[DFT-PBEsol] TaMoN2 in Imm2, (1 0 0)-oriented surface, 5.8 Å thick film: mean density of states in a window of roughly ±0.2 eV centred on EF = 0.531 states/eV per atom
[DFT (r2SCAN)] LiHg3 in P6_3/mmc, (0001)-oriented surface, 4.8 Å thick film (remark: doubtful): mean density of states in a window of roughly ±0.2 eV centred on EF = 0.506 states/eV per atom
[DFT (LDA)] CsCl-type YIr (remark: doubtful): mean density of states in a window of roughly ±0.2 eV centred on EF = 0.253 states/eV per atom, average vF = 2.306 10⁵ m/s
[DFT (LDA)] WMo2CrN4 in P-3m1, (11-20) surface, 5.6 Å film (remark: doubtful): mean density of states in a window of roughly ±0.2 eV centred on EF = 0.630 states/eV per atom